- Ag5Ga2Sn (Immm, orthorhombic): DFT-r2SCAN permittivity at 633 nm (ε1) -23, permittivity at 633 nm (ε2) 17
- Ni4Zn8In (I4/mmm, tetragonal): DFT-r2SCAN permittivity at 633 nm (ε1) -1.9, permittivity at 633 nm (ε2) 16